Task: estimate the DFT-r2SCAN result for TiNbCN (C2/m).
Answer: density of states within about 0.2 eV of the Fermi energy 0.353 states/eV per atom

Q: What does rev-vdW-DF2 give for the point defect Bi_S in TaWSSe3 (P3m1) (1/4 substitution)?
A: The substitution energy E_sub is 2.77 eV.

Task: estimate the DFT (LDA) result for MgCd3HgTe5 (100) (Imm2) (4.7 Å thick film) (remark: doubtful: it includes the strain energy of another functional's geometry).
Answer: E_surf 0.35 J m⁻²

Q: What does DFT-PBE give for the (110) surface of rock-salt CaO (Fm-3m) (10.2 Å film)?
A: The CBM depth below vacuum is 1.44 eV.
Experiment gives CaO (Fm-3m) an electron affinity of 0.8 eV (approximate).

Q: What does DFT-PBEsol give for the neutral point defect Hg_Cd (site 3 of 5) in Cd5HgS6 (P3m1) (36-atom supercell, referenced to the pure elements)?
A: The defect formation enthalpy ΔH_f is 0.92 eV.

Task: estimate the EAM (force field) result for Co2AlPb2 (P-3m1).
Answer: elastic constant C44 19.14 GPa

Task: estimate the r²SCAN+D3(BJ)-ATM result for a neutral As-on-Ga antisite (next to 2 As and 2 P) in Ga3PAs2 (Imm2) (30-atom cell, from the pure elements) (remark: doubtful: it includes the strain energy of another functional's geometry).
Answer: defect formation enthalpy ΔH_f 2.57 eV

Task: estimate the WC result for a (001) film of ScN (about 11 Å thick, with In for the outermost Sc).
Answer: ionization energy 4.03 eV